Simulation summary

Within PBE, TaNbAsP (Pc, No. 7) (+0.8% biaxial strain in the (010) plane) is found to have a longest Ta–X distance (X = first-shell neighbor) of 2.630 Å and a strain component in the direction normal to (010) of -0.326 %.
Ir3PdGeSi3 (Pm) was studied in PET-OMat-S (machine-learned potential), where its minimum optical phonon frequency ω_min at the Γ point (imaginary modes negative) equals 78.17 1/cm.
Within rigid-ion Morse (force field), Ba2SnTiO6 (P4mm, No. 99) (+3% shear strain between [001] and [100]) (remark: doubtful) is found to have an E_strained − E_unstrained of 4.211 meV atom⁻¹ and a shear stress σs of 3.353 GPa.
A sheet of Ge2SSe (+1% biaxial strain in its plane) was studied in HSEsol, where its ionization potential (IP) equals 4.82 eV.